{"formula": "Tl2PtCl4Br2", "sg": "I4/mmm", "xc": "HSE06", "calculated largest gap near EF [eV]": 2.240, "calculated E_gap (HOMO-LUMO) [eV]": 2.240}